Simulation summary

Formula, Case, Theory, Remark, ⁶⁷Zn quadrupolar coupling constant C_Q [MHz]
InGaZnO₄ (amorphous), "Zn atom (bonded to 4 O; 3.56 Å from the defect) at interstitial H (charge -1; as a hydroxyl; nearest metals Ga at 2.5 Å, Zn at 2.7 Å, In at 3.0 Å, In at 3.2 Å and Zn at 3.6 Å)", LAK on r2SCAN geometries, "such values missed their lab check; a learned potential made the glass; metals trap two of the electrons, and in HSE06 such forms are almost never as stable as charge +1; includes a lasting rearrangement of the glass", 37.0